First-principles data

- cubic rocksalt (B1) Al0.67Sc0.33N with zinc and silicon substituting 2.08% and 2.08% of the cations, respectively, zero stress, one Al30Sc16SiZnN48 special quasirandom structure (SQS): HSE06 on r²SCAN+rVV10 geometries (remark: not checked against measurements) highest filled level relative to the wurtzite phase's (aligned at the anions) 0.85 eV, lowest empty level relative to the wurtzite phase's (aligned at the anions) -0.96 eV
- zinc blende AlN with Ca on 12.5% of the cation sites and compensating vacancies on 4.17% of the N sites, stress-free, one quasi-random Al42Ca6N46 cell: HSE06 on r²SCAN+rVV10 geometries (remark: not checked against measurements) highest filled level relative to the wurtzite phase's (aligned at the anions) 0.21 eV, lowest empty level relative to the wurtzite phase's (aligned at the anions) 0.55 eV
- magnesium and tin co-doped zinc blende AlN, 25 at.% Mg and 25 at.% Sn on the cation sublattice, zero stress, one Al24Mg12Sn12N48 special quasirandom structure (SQS): HSE06 on r²SCAN+rVV10 geometries (remark: not checked against measurements) highest filled level relative to the wurtzite phase's (aligned at the anions) -0.15 eV, lowest empty level relative to the wurtzite phase's (aligned at the anions) -0.07 eV
- ZnS in the flat-layer P6_3/mmc-type hexagonal structure (planarity imposed), 50% of cation sites occupied by Cd, zero stress, one Zn24Cd24S48 special quasirandom structure (SQS): HSE06 on r²SCAN+rVV10 geometries (remark: not checked against measurements) highest filled level relative to the wurtzite phase's (aligned at the anions) -0.09 eV, lowest empty level relative to the wurtzite phase's (aligned at the anions) -0.36 eV